compound  case  functional  remark  S–host nearest-neighbor distance [Å]  number of nearest neighbours of S
added sulfur atom in amorphous Ru₅₀Ta₅₀  averaged over supercells, most stable site in each  r2SCAN  a learned potential made the glass  2.32  7.7